With optB88-vdW, we obtain for CrTiCN in R3m a magnetization M of 0.43 μ_B/atom.